1. a-Si26.5B10.1Y5.5O21.5N36.5: r2SCAN with HSE06's shift (remark: a learned potential made the glass) computed Tauc band gap 4.56 eV, n (λ = 633 nm) 1.899
2. a-Hf-La-Zr-O (cation ratio Hf:La:Zr = 53:27:20): r2SCAN with HSE06's shift (remark: a learned potential made the glass) computed Tauc band gap 5.36 eV, n (λ = 633 nm) 2.089
3. a-Si-B-Al-O (cation ratio Si:B:Al = 51:40:9): r2SCAN with HSE06's shift (remark: a learned potential made the glass) computed Tauc band gap 7.69 eV, n (λ = 633 nm) 1.477
4. amorphous germanium-arsenic-tellurium (43 at.% Ge, 26 at.% As and 31 at.% Te): r2SCAN with HSE06's shift (remark: a learned potential made the glass; this method failed a lab check: Tauc gap, between like materials) computed Tauc band gap 0.393 eV
5. a-Ge5Se3S2: r2SCAN with HSE06's shift (remark: a learned potential made the glass; this method failed a lab check: Tauc gap, between like materials) computed Tauc band gap 0.936 eV
6. a-Ta-Zr-O (cation ratio Ta:Zr = 57:43): r2SCAN with HSE06's shift (remark: a learned potential made the glass) computed Tauc band gap 4.73 eV, n (λ = 633 nm) 2.164
7. a-Al24.6Si15.1O47.1N13.3: r2SCAN with HSE06's shift (remark: a learned potential made the glass) computed Tauc band gap 5.24 eV, n (λ = 633 nm) 1.710
8. amorphous As34Ga27Se39: r2SCAN with HSE06's shift (remark: a learned potential made the glass; this method failed a lab check: Tauc gap, between like materials) computed Tauc band gap 1.26 eV
9. amorphous arsenic-selenium-sulfur (13 at.% As, 58 at.% Se and 29 at.% S): r2SCAN with HSE06's shift (remark: a learned potential made the glass; this method failed a lab check: Tauc gap, between like materials) computed Tauc band gap 1.76 eV
10. melt-quenched amorphous Si0.53Ca0.47O1.19N0.227: r2SCAN with HSE06's shift (remark: a learned potential made the glass) computed Tauc band gap 5.40 eV, n (λ = 633 nm) 1.711
11. amorphous germanium-arsenic-selenium (23 at.% Ge, 9 at.% As and 68 at.% Se): r2SCAN with HSE06's shift (remark: a learned potential made the glass; this method failed a lab check: Tauc gap, between like materials) computed Tauc band gap 1.67 eV
12. amorphous Si86Zr14 oxynitride with 76% N: r2SCAN with HSE06's shift (remark: a learned potential made the glass) computed Tauc band gap 3.56 eV, n (λ = 633 nm) 2.049
13. a-Sn-Si-Hf-In-O (cation ratio Sn:Si:Hf:In = 50:30:14:6): r2SCAN with HSE06's shift (remark: a learned potential made the glass) computed Tauc band gap 3.39 eV, n (λ = 633 nm) 1.861
14. a-Bi-La-W-Te-O (cation ratio Bi:La:W:Te = 41:30:19:10): r2SCAN with HSE06's shift (remark: a learned potential made the glass) computed Tauc band gap 3.59 eV, n (λ = 633 nm) 2.088
15. amorphous Zr-doped Al2O3 (20 cation % Zr): r2SCAN with HSE06's shift (remark: a learned potential made the glass) computed Tauc band gap 5.56 eV, n (λ = 633 nm) 1.802
16. a-Hf-Y-Al-O (cation ratio Hf:Y:Al = 71:22:7): r2SCAN with HSE06's shift (remark: a learned potential made the glass) computed Tauc band gap 5.53 eV, n (λ = 633 nm) 2.028
17. a-Ti-La-Al-O (cation ratio Ti:La:Al = 52:36:12): r2SCAN with HSE06's shift (remark: a learned potential made the glass) computed Tauc band gap 4.41 eV, n (λ = 633 nm) 2.163
18. amorphous germanium-silicon-antimony-tellurium (6 at.% Ge, 11 at.% Si, 6 at.% Sb and 77 at.% Te): r2SCAN with HSE06's shift (remark: a learned potential made the glass; this method failed a lab check: Tauc gap, between like materials) computed Tauc band gap 0.657 eV
19. a-Si-Ge-Al-O (cation ratio Si:Ge:Al = 61:31:8): r2SCAN with HSE06's shift (remark: a learned potential made the glass) computed Tauc band gap 5.61 eV, n (λ = 633 nm) 1.535
20. melt-quenched amorphous Si0.88Mg0.12O0.664N0.811: r2SCAN with HSE06's shift (remark: a learned potential made the glass) computed Tauc band gap 4.99 eV, n (λ = 633 nm) 1.807
21. amorphous Si94Na6 oxide: r2SCAN with HSE06's shift (remark: a learned potential made the glass) computed Tauc band gap 7.68 eV, n (λ = 633 nm) 1.471
22. a-Si-B-Ba-O (cation ratio Si:B:Ba = 50:34:16): r2SCAN with HSE06's shift (remark: a learned potential made the glass) computed Tauc band gap 6.72 eV, n (λ = 633 nm) 1.553
23. a-Si23B16.7O38.6N21.7: r2SCAN with HSE06's shift (remark: a learned potential made the glass) computed Tauc band gap 5.43 eV, n (λ = 633 nm) 1.636
24. a-(Nb0.53Ta0.47)2O5: r2SCAN with HSE06's shift (remark: a learned potential made the glass) computed Tauc band gap 4.17 eV, n (λ = 633 nm) 2.121